Q: What does PET-OMAD-S (machine-learned potential) give for NbW3Se7S (space group Pm) (remark: doubtful: it includes the strain energy of another functional's geometry)?
A: The ΔE_mix vs. Pm NbW3Se8 and Pm NbW3S8 is 7.728 meV per atom.